DFT results

Crystal, Symmetry, System, Theory, E_vac − E_F [eV], measured
YB6(110) surface, "Pm-3m, No. 221", 11.5 Å thick, DFT (r2SCAN), 5.2, YB6 (Pm-3m): work function 2.22 eV (thermionic emission)